DFT results

1. Ta$_2$Nb$_2$C$_3$, (11$\bar{2}$0) surface slab, around 8 Å in thickness, indices relative to the ordered structure's axes, outermost Ta exchanged for W: DFT-PBEsol mean nearest-neighbor separation 2.083 Å, distance between the outermost atomic planes 6.288 Å, substituent–host nearest-neighbor distance in the film 1.971 Å